DFT results

## PbSiGe2 (P-4m2), -1% biaxial strain in the (001) plane
PBEsol results
density of states N(E) averaged over approximately E$_F$ ± 0.2 eV: 0.099 states/eV per atom
elastic strain energy: 1.590 meV per atom
average of the two in-plane principal stresses (tension taken as positive): -0.943 GPa

## Zr$_4$N$_4$SO (Cm)
PBE results
CBM effective mass: 0.65 mₑ